Relaxed structures from a DFT study of these cases:
- an O vacancy with added F near the interface of Al2O3 on GaN(0001)
- an O vacancy near the interface of Al2O3 on GaN(0001)

They can include metastable forms and reference structures, such as a clean host or a free molecule. Learned potentials proposed many of the starting structures, and made any amorphous part.

A periodic cell (Al52FGa75H4N75O78, charge +1), relaxed in HSE06:
285
Lattice="11.4785 0 0 -0.4415 11.47 0 -0.3313 -0.3754 23.6772" pbc="T T T"
N 0.795 10.09 0.045
N 8.766 2.431 0.131
N 2.53 4.007 0.09
N 10.984 4.786 0.136
N 6.97 8.534 0.114
N 6.544 0.162 0.236
N 0.344 1.683 0.197
N 4.731 6.271 0.172
N 3.9 9.373 0.193
N 1.688 7.068 0.261
N 10.047 7.826 0.275
N 9.155 10.878 0.276
Ga 5.153 1.468 0.687
Ga 2.162 2.196 0.717
Ga 7.361 3.709 0.673
Ga 6.557 6.717 0.723
Ga 10.502 3.009 0.792
Ga 4.313 4.465 0.756
Ga 1.242 5.25 0.828
Ga 9.579 5.983 0.764
Ga 3.479 7.583 0.838
Ga 5.666 9.815 0.834
Ga 2.543 10.633 0.762
Ga 10.967 11.337 0.808
Ga 8.306 0.71 0.871
Ga 0.353 8.359 0.852
Ga 8.687 9.075 0.879
N 5.189 1.435 2.665
N 2.117 2.201 2.679
N 10.51 2.971 2.729
N 7.402 3.724 2.656
N 4.314 4.485 2.709
N 9.609 6.009 2.718
N 6.541 6.774 2.688
N 2.542 10.621 2.716
N 10.954 11.372 2.742
N 8.292 0.684 2.784
N 1.235 5.265 2.757
N 3.441 7.563 2.764
N 0.354 8.328 2.773
N 8.724 9.084 2.793
N 5.655 9.844 2.758
Ga 5.645 3.21 3.334
Ga 6.511 0.177 3.375
Ga 3.435 0.935 3.355
Ga 0.359 1.694 3.372
Ga 8.733 2.48 3.374
Ga 2.555 3.974 3.372
Ga 10.943 4.752 3.388
Ga 7.845 5.495 3.352
Ga 4.773 6.269 3.351
Ga 1.677 7.044 3.409
Ga 10.057 7.793 3.386
Ga 6.961 8.553 3.398
Ga 3.872 9.356 3.383
Ga 0.796 10.112 3.413
Ga 9.183 10.875 3.406
N 6.52 0.175 5.316
N 3.427 0.933 5.306
N 0.35 1.689 5.322
N 8.742 2.466 5.322
N 5.648 3.219 5.288
N 2.544 3.98 5.323
N 10.944 4.748 5.336
N 7.851 5.511 5.298
N 4.765 6.286 5.301
N 1.667 7.04 5.347
N 10.064 7.801 5.331
N 6.969 8.578 5.336
N 3.87 9.354 5.326
N 0.786 10.102 5.349
N 9.187 10.874 5.346
Ga 4.32 4.496 5.927
Ga 6.534 6.788 5.95
Ga 11.393 -0.088 5.999
Ga 8.291 0.677 5.964
Ga 5.19 1.443 5.953
Ga 2.107 2.198 5.981
Ga 10.511 2.96 5.98
Ga 7.409 3.734 5.951
Ga 1.227 5.257 5.991
Ga 9.611 6.019 5.967
Ga 3.438 7.562 5.954
Ga 0.345 8.317 5.991
Ga 8.747 9.084 5.974
Ga 5.639 9.863 5.961
Ga 2.547 10.626 5.981
N 8.295 0.667 7.912
N 5.177 1.448 7.895
N 2.098 2.198 7.937
N 10.52 2.95 7.938
N 7.415 3.738 7.896
N 4.315 4.509 7.868
N 9.608 6.018 7.913
N 6.543 6.809 7.89
N 3.429 7.57 7.9
N 0.347 8.31 7.941
N 8.766 9.087 7.92
N 5.635 9.877 7.905
N 2.535 10.626 7.925
N -0.073 -0.098 7.951
N 1.218 5.257 7.958
Ga 8.738 2.451 8.537
Ga 5.637 3.233 8.503
Ga 2.573 3.977 8.543
Ga 4.771 6.297 8.488
Ga 6.98 8.611 8.514
Ga 3.865 9.361 8.54
Ga 6.514 0.2 8.554
Ga 3.424 0.93 8.586
Ga 0.35 1.668 8.63
Ga 10.905 4.746 8.577
Ga 7.844 5.525 8.556
Ga 1.678 7.053 8.574
Ga 10.066 7.785 8.584
Ga 0.792 10.081 8.614
Ga 9.195 10.877 8.576
N 5.632 3.257 10.428
N 4.783 6.321 10.409
N 6.991 8.665 10.444
N 6.488 0.249 10.501
N 3.398 0.928 10.541
N 8.74 2.458 10.473
N 2.6 3.978 10.504
N 10.875 4.745 10.55
N 7.814 5.532 10.517
N 10.07 7.753 10.537
N 3.853 9.376 10.48
N 9.218 10.886 10.522
N 0.346 1.638 10.626
N 1.698 7.029 10.558
N 0.804 10.019 10.579
Ga 7.391 3.719 11.049
Ga 1.222 5.217 11.001
Ga 10.473 2.931 11.137
Ga 4.377 4.558 11.067
Ga 6.513 6.869 11.066
Ga 3.492 7.586 11.082
Ga 8.775 9.109 11.086
Ga 5.634 9.921 11.054
Ga 8.282 0.674 11.165
Ga 5.149 1.524 11.165
Ga 2.123 2.217 11.204
Ga 0.339 8.237 11.247
Ga 2.54 10.616 11.207
Ga 9.533 6.02 11.266
Ga -0.509 11.273 11.29
H 8.327 0.644 12.705
O 1.085 5.034 12.834
O 6.588 7.387 12.832
O 4.8 1.946 12.937
O 7.316 3.379 12.877
O 4.763 4.782 12.914
O 3.886 7.506 12.884
O 9.079 8.966 12.919
O 5.338 9.988 12.872
O 1.833 2.467 13.047
O 10.389 3.012 13.078
O 9.03 6.135 13.131
O -0.243 10.718 13.091
O 2.561 10.845 13.098
O 0.221 7.863 13.163
Al 5.599 3.317 13.735
Al 8.146 7.676 13.655
Al 0.502 3.594 13.782
Al 5.298 8.376 13.796
Al 8.725 2.909 13.88
Al 4.023 6.071 13.914
Al 0.825 6.383 13.931
Al 4.175 10.88 13.925
Al 10.574 9.218 14.052
Al 1.13 11.152 14.304
Al 2.829 2.417 14.533
O 8.647 1.341 14.753
O -0.303 5.247 14.827
O 2.417 6.209 14.753
Al 9.328 5.737 14.906
O 6.966 8.615 14.851
O 5.521 0.469 15.001
O 4.107 3.611 14.993
O 4.256 9.416 14.969
O 5.075 6.86 15.064
O 9.623 7.619 15.108
O 0.405 0.794 15.17
O 3.023 0.769 15.235
O 6.635 2.989 15.232
O 8.967 4.018 15.191
O 0.707 9.642 15.237
O 9.446 10.245 15.211
Al 10.134 0.502 15.364
O 1.336 3.159 15.363
Al 7.01 1.181 15.571
O 7.521 5.942 15.676
Al 7.965 9.634 15.925
Al 6.493 7.324 16.117
Al 7.46 4.224 16.296
Al 4.49 0.844 16.481
Al 2.412 6.487 16.5
O 7.257 11.09 16.537
Al 0.612 1.972 16.624
Al -0.175 5.055 16.624
Al 4.349 3.971 16.715
Al 4.063 9.156 16.653
O 2.575 8.216 16.846
O 10.32 1.414 16.854
O 0.749 6.466 16.922
Al 0.971 9.101 16.881
O 9.723 5.819 16.979
Al 9.596 7.596 17.011
O 7.96 8.287 17.092
O 6.143 1.43 17.191
O 3.825 2.377 17.274
O 5.919 4.524 17.39
O 3.235 5.222 17.409
O 5.325 8.063 17.359
O 10.767 8.866 17.438
O -0.055 3.538 17.506
O 3.968 10.755 17.453
O 8.492 3.826 17.8
Al 7.149 0.359 18.045
Al 9.569 2.469 18.018
O 1.511 1.417 18.124
O 1.541 9.865 18.472
Al 9.064 5.346 18.729
O 8.478 1.19 18.758
Al 3.266 2.319 18.937
O 9.662 7.193 19.029
Al 5.05 7.686 19.067
Al 10.281 9.315 19.099
Al 1.528 -0.008 19.201
Al 5.858 4.637 19.204
O 5.906 10.803 19.243
O 2.13 3.69 19.327
Al 4.078 10.664 19.336
O -0.631 11.026 19.296
Al 0.308 3.459 19.381
Al 2.904 5.336 19.354
O 4.629 6.02 19.416
O 3.736 8.832 19.429
O 8.688 10.114 19.365
O 10.56 2.186 19.501
O 10.724 4.956 19.455
O 1.67 6.666 19.456
Al 9.856 0.499 19.649
O 3.384 0.614 19.6
Al 1.926 8.463 19.644
O 4.811 3.24 19.691
O 7.528 5.133 19.809
Al -0.196 6.666 19.784
Al 7.111 9.685 19.841
O 6.478 8.092 19.975
O 0.093 8.5 20.074
O 1.568 -0.243 21.139
O 0.56 3.611 21.306
O 2.992 5.162 21.299
O 3.979 10.656 21.329
O 9.303 0.614 21.392
O 6.924 2.68 21.421
O 5.67 4.821 21.539
O 10.802 6.33 21.549
O 2.019 8.692 21.462
O 3.4 2.301 21.572
Al 5.16 3.021 21.578
O 9.138 3.776 21.581
Al 7.469 4.539 21.6
O 7.215 9.8 21.618
Al 3.153 0.475 21.682
F 8.119 7.194 21.67
O 4.78 7.683 21.746
O 10.056 9.315 21.746
Al 0.486 9.644 21.777
Al 8.502 2.127 21.946
Al 2.231 3.657 21.883
Al 10.679 4.538 21.936
Al 6.547 8.15 21.888
Al 4.401 5.945 21.994
Al 3.631 9.049 22.019
Al 8.754 10.477 22.141
Al 9.768 7.596 22.154
H 6.243 -0.276 22.897
H 0.007 1.294 22.855
H 1.357 6.715 22.92
N 5.259 2.846 23.643
N 7.542 5.087 23.601
N 3.089 0.512 23.655
